Simulation summary

Compound, Symmetry, Functional, Mean Bader charge (Sc) [e], Mean Bader charge (Hf) [e], Mean Bader charge (C) [e]
scandium hafnium carbide ScHf3C4, P2/c, r²SCAN, 1.74, 2.05, -1.97